Calculated properties

formula, symmetry, case, expt., theory, remark, result
lanthanum oxide (LaO), P4/nmm, -, -, r2SCAN, the magnetic order is undecided, largest atomic moment 0.11 μB; magnetisation 0.03 T; size of the spin polarisation at Fermi level 1 %
monoclinic LaS₂, -, -, LaS2 (cubic): density = 4.9 g/cm³ (theoretical density), rev-vdW-DF2, -, density 4.93 g/cm³
beta-domeykite (Cu₃As), P6₃cm, (10-10) slab, -, r2SCAN, perhaps lowered by a distortion, surface energy 0.69 J/m2
lead lutetium bismuth telluride (PbLu₆Bi₉Te₂₄), R3m, -, -, r2SCAN+rVV10, -, density 7.53 g/cm³; energy above competing phases 39 meV/atom; cohesive energy 3.56 eV/atom; states at Fermi level 0.26 per eV per atom
strontium hafnium nitride (Sr₅Hf₂N₆), C2/m, (201) slab, -, r2SCAN, perhaps lowered by a distortion, surface energy 0.61 J/m2
Ti4W5Re3Au3, I4mm, -, -, r2SCAN, -, formation energy -0.25 eV/atom
Zn8Be23GeTe32, P-42m, -, -, r2SCANh, -, calculated band gap 1.74 eV
In₂Al₂Si₁₁C₁₁O₆, P3m1, -, -, G₀W₀@r2SCAN, -, calculated band gap by G0W0 2.96 eV
lithium strontium bromide (Li₂SrBr₄), P-1, (1-11) slab, -, r2SCAN, -, surface energy 0.12 J/m2
SrNi₂B₂C, I4/mmm, -, -, r2SCAN, -, calculated band gap 0.00 eV
KBa₆TaSi₆F₄₂, R-3, -, -, r2SCAN, -, formation energy -3.78 eV/atom
yttrium platinum germanide (Y₃Pt₄Ge₆), P2₁/m, -, -, r2SCAN, -, density 9.96 g/cm³; energy above competing phases 0 meV/atom; cohesive energy 5.43 eV/atom; states at Fermi level 0.34 per eV per atom